We ran r2SCAN + SOC on YbSiN2 [P21/c] and found that its electronic band gap at the r2SCAN+SOC level is 0.52 eV.
We ran HSE06 on cubic Rb2CuSbCl6 [Fm-3m] and found that its theoretical minimum direct energy gap is 2.85 eV, its theoretical band-gap energy (incl. SOC) is 1.59 eV and its theoretical Eg^dir (with SOC) is 2.62 eV.
When monoclinic Ba6AsP2N [P2_1/c] is calculated with r2SCAN+rVV10, the Ba 5p electron count per atom (filled states) is 6.0, the centre of gravity of the occupied Ba 5p states with respect to the top of the valence band is -13.13 eV, the As 4s electron count per atom (filled states) is 1.8, the centre of gravity of the occupied As 4s states with respect to the top of the valence band is -8.68 eV, the As 4p electron count per atom (filled states) is 4.8 and the centre of gravity of the occupied As 4p states with respect to the top of the valence band is -0.78 eV.
When monoclinic LaZnNiFeO6 [Cm] is calculated with r2SCAN+U, the bulk resistivity times mean free path along the axis where the product is largest is 540 ×10⁻¹⁶ Ω m² and the transport spin polarization Pt is 100 %.
When CsKFe2Cl8 [C2/m] is calculated with HSE06, the theoretical E_gap is 3.65 eV.
We ran r2SCAN on Sr3Pb(CO3)4 [R32] and found that its volume per atom is 14.8 Å³ per atom.
We ran r2SCAN on tetragonal Ca2Pt4CuGe3 [P-4m2] and found that its bulk resistivity times mean free path along the axis where the product is largest is 31.3 ×10⁻¹⁶ Ω m².
When La2GeAs [Cmcm] is calculated with r2SCAN+rVV10, the B0 is 68 GPa.